Ti4WIr (P-3m1) was studied in r²SCAN, where its Ti 3d PDOS at EF (states/eV/Ti atom) equals 1.16, its W 5d PDOS at EF (states/eV/W atom) equals 0.64 and its Ir 5d PDOS at EF (states/eV/Ir atom) equals 0.20. YSc2Rh4Zn (R-3m) was studied in r²SCAN, where its Y 4d PDOS at EF (states/eV/Y atom) equals 0.23, its Sc 3d PDOS at EF (states/eV/Sc atom) equals 0.28, its Rh 4d PDOS at EF (states/eV/Rh atom) equals 0.15 and its Zn 3d PDOS at EF (states/eV/Zn atom) equals 0.007.